[DFT-r2SCAN] Pd5Au6Sb (#123): V/N = 16.6 A^3/atom
[r2SCAN+rVV10] BiIn3Te2 (#164): V/N = 29.7 A^3/atom
[DFT-r2SCAN] MnNi4Al3 (#229): V/N = 11.9 A^3/atom
[r2SCAN+rVV10] Cd2ZnBe7Te10 (#115): V/N = 25.2 A^3/atom
[DFT-r2SCAN] Ag2GaBSe4 (#82): V/N = 22.0 A^3/atom
[DFT-r2SCAN] CdAu2SiS4 (#81): V/N = 29.5 A^3/atom
[DFT-r2SCAN] AcAs (#225): V/N = 33.4 A^3/atom
[r2SCAN+D4] AlSiSe (#166): V/N = 24.7 A^3/atom